DFT results

An O atom (bonded to 1 In, 1 Ga and 1 Zn at 1.88 to 2.01 Å) in a-InGaZnO$_{4}$ (low density, 5.24 g/cc) (quenched sample no. 3, free of defects) was studied in r2SCAN (remark: such values missed their lab check; a learned potential made the glass), where its oxygen-17 quadrupolar coupling C_Q equals 5.81 MHz and its EFG asymmetry parameter η equals 0.83.